DFT results

crystal & symmetry & case & method & result \\
\hline
ruthenium tribromide & P6$_3$/mcm, no. 193 & - & optB88-vdW & mean density of states in a window of roughly ±0.2 eV centred on E$_F$ 0.733 states/eV per atom \\
Ni$_3$PtGeSi & P3m1, no. 156 & - & r²SCAN & mean density of states in a window of roughly ±0.2 eV centred on E$_F$ 0.533 states/eV per atom \\
Ti2NbCN2 & Imm2 & - & DFT-LDA & mean density of states in a window of roughly ±0.2 eV centred on E$_F$ 0.368 states/eV per atom \\
RuPbO$_3$ & I4/mcm, no. 140 & - & AM05 & mean density of states in a window of roughly ±0.2 eV centred on E$_F$ 0.757 states/eV per atom; spin polarization around the Fermi energy -23.88 %; largest single-site spin moment (m$_{max}$) 0.672 μ_B \\
CuAl$_2$ & P$\bar{3}$m1, no. 164 & (0001) biaxial strain, ε = +2% & GGA-PBE & mean density of states in a window of roughly ±0.2 eV centred on E$_F$ 0.238 states/eV per atom \\
Co$_2$MoB$_4$ & Immm, no. 71 & (010) biaxial strain, ε = -3% & AM05 & mean density of states in a window of roughly ±0.2 eV centred on E$_F$ 0.248 states/eV per atom; E$_{strained}$ − E$_{unstrained}$ 32.16 meV atom⁻¹; average of the two in-plane principal stresses (tension taken as positive) -22.47 GPa \\
CoIrRuTa & Pmmm, no. 47 & +1.6% uniaxial strain parallel to [100] & GGA-PBEsol & mean density of states in a window of roughly ±0.2 eV centred on E$_F$ 0.835 states/eV per atom; mean magnitude of the group velocity on the Fermi surface 4.013 10⁵ m/s; E$_{strained}$ − E$_{unstrained}$ 2.519 meV atom⁻¹; uniaxial normal stress (compression negative) 4.070 GPa \\
ZrNbN2 & P4/mmm & +1% biaxial strain in the (001) plane & r²SCAN+rVV10 & mean density of states in a window of roughly ±0.2 eV centred on E$_F$ 0.441 states/eV per atom \\